Ba2LaNbO6 (space group No. 12) by r2SCAN -> single-crystal elastic constant C46 -9.0 GPa
Y4Co4Al (space group No. 12) by r2SCAN -> single-crystal elastic constant C46 1.9 GPa
Y4ZnN3 (space group P63/mmc) by r2SCAN -> single-crystal elastic constant C11 233 GPa, single-crystal elastic constant C12 71.7 GPa, single-crystal elastic constant C13 54.0 GPa, single-crystal elastic constant C33 177 GPa, single-crystal elastic constant C44 51.3 GPa
PdRh3Te6 (space group No. 146) by r2SCAN -> single-crystal elastic constant C11 152 GPa, single-crystal elastic constant C12 80.0 GPa, single-crystal elastic constant C13 82.7 GPa, single-crystal elastic constant C33 103 GPa, single-crystal elastic constant C44 32.3 GPa, single-crystal elastic constant C14 0.1 GPa
Y6ZnTe3Se2 (space group C2/m) by r²SCAN+rVV10 -> single-crystal elastic constant C44 55.9 GPa, single-crystal elastic constant C55 55.9 GPa, single-crystal elastic constant C66 41.8 GPa, single-crystal elastic constant C15 -20.8 GPa, single-crystal elastic constant C25 20.7 GPa, single-crystal elastic constant C35 -0.4 GPa
Ni2FeRhO6 (space group No. 146) by r²SCAN+U -> single-crystal elastic constant C15 7.0 GPa
MgTiRuIr (space group No. 216) by r2SCAN -> single-crystal elastic constant C11 323 GPa, single-crystal elastic constant C12 136 GPa, single-crystal elastic constant C44 90.1 GPa
La4Ag2AuIn (space group No. 166) by r2SCAN -> single-crystal elastic constant C11 77.5 GPa, single-crystal elastic constant C12 52.7 GPa, single-crystal elastic constant C13 42.1 GPa, single-crystal elastic constant C33 90.9 GPa, single-crystal elastic constant C44 16.1 GPa, single-crystal elastic constant C14 -4.1 GPa
Ag4Hg3Sn2Se9 (space group P1) by r²SCAN+rVV10 -> single-crystal elastic constant C45 1.5 GPa, single-crystal elastic constant C46 5.3 GPa, single-crystal elastic constant C56 0.5 GPa
ZrNiGe (space group Pnma) by r2SCAN -> single-crystal elastic constant C44 98.9 GPa, single-crystal elastic constant C55 90.3 GPa, single-crystal elastic constant C66 110 GPa
Ca2PdNbO6 (space group No. 11) by r2SCAN -> single-crystal elastic constant C44 81.9 GPa, single-crystal elastic constant C55 68.5 GPa, single-crystal elastic constant C66 65.0 GPa, single-crystal elastic constant C15 25.5 GPa, single-crystal elastic constant C25 2.1 GPa, single-crystal elastic constant C35 14.7 GPa
Cr4GaC2As (space group No. 187) by r2SCAN -> single-crystal elastic constant C11 263 GPa, single-crystal elastic constant C12 109 GPa, single-crystal elastic constant C13 84.0 GPa, single-crystal elastic constant C33 252 GPa, single-crystal elastic constant C44 104 GPa
La5AgZn4 (space group No. 123) by r2SCAN -> single-crystal elastic constant C11 73.4 GPa, single-crystal elastic constant C12 39.7 GPa, single-crystal elastic constant C13 39.8 GPa, single-crystal elastic constant C33 68.4 GPa, single-crystal elastic constant C44 32.4 GPa, single-crystal elastic constant C66 34.5 GPa
ordered GeSe0.875S0.125 (space group No. 2) by r²SCAN+rVV10 -> single-crystal elastic constant C11 97.2 GPa, single-crystal elastic constant C12 17.4 GPa, single-crystal elastic constant C13 10.7 GPa, single-crystal elastic constant C22 71.5 GPa, single-crystal elastic constant C23 9.4 GPa, single-crystal elastic constant C33 48.4 GPa
La4PdPTe2 (space group No. 10) by r²SCAN+rVV10 -> single-crystal elastic constant C46 8.9 GPa
DyCo2Ge2 (space group I4/mmm) by r2SCAN -> single-crystal elastic constant C11 213 GPa, single-crystal elastic constant C12 61.2 GPa, single-crystal elastic constant C13 92.3 GPa, single-crystal elastic constant C33 212 GPa, single-crystal elastic constant C44 81.6 GPa, single-crystal elastic constant C66 79.3 GPa
Zr5AlSn3 (space group P63/mcm) by r2SCAN -> single-crystal elastic constant C11 219 GPa, single-crystal elastic constant C12 72.5 GPa, single-crystal elastic constant C13 54.3 GPa, single-crystal elastic constant C33 215 GPa, single-crystal elastic constant C44 68.4 GPa
NbSeI3 (space group C2/c) by r²SCAN+rVV10 -> single-crystal elastic constant C46 0.5 GPa
ordered Ba0.25Ca0.75 (space group No. 225) by r2SCAN -> single-crystal elastic constant C11 19.8 GPa, single-crystal elastic constant C12 11.6 GPa, single-crystal elastic constant C44 14.6 GPa
Ti3Co4Sn (space group P4/mmm) by r2SCAN -> single-crystal elastic constant C11 302 GPa, single-crystal elastic constant C12 83.4 GPa, single-crystal elastic constant C13 115 GPa, single-crystal elastic constant C33 258 GPa, single-crystal elastic constant C44 105 GPa, single-crystal elastic constant C66 83.7 GPa
ZrNi4Zn8 (space group No. 139) by r2SCAN -> single-crystal elastic constant C11 264 GPa, single-crystal elastic constant C12 76.3 GPa, single-crystal elastic constant C13 79.5 GPa, single-crystal elastic constant C33 243 GPa, single-crystal elastic constant C44 60.6 GPa, single-crystal elastic constant C66 34.9 GPa
HfRh5Zn4 (space group P4/mmm) by r2SCAN -> single-crystal elastic constant C11 268 GPa, single-crystal elastic constant C12 155 GPa, single-crystal elastic constant C13 146 GPa, single-crystal elastic constant C33 290 GPa, single-crystal elastic constant C44 88.8 GPa, single-crystal elastic constant C66 110 GPa
Co2AuZn3 (space group No. 65) by r2SCAN -> single-crystal elastic constant C44 76.0 GPa, single-crystal elastic constant C55 92.5 GPa, single-crystal elastic constant C66 68.6 GPa
Sc2Ti2O7 (space group No. 12) by r2SCAN -> single-crystal elastic constant C44 43.1 GPa, single-crystal elastic constant C55 61.5 GPa, single-crystal elastic constant C66 54.9 GPa, single-crystal elastic constant C15 -5.0 GPa, single-crystal elastic constant C25 26.9 GPa, single-crystal elastic constant C35 -2.2 GPa